Computed values

Formula, Space group, Method, V/N [Å³/atom]
NpN, Fm-3m, PBEsol, 13.8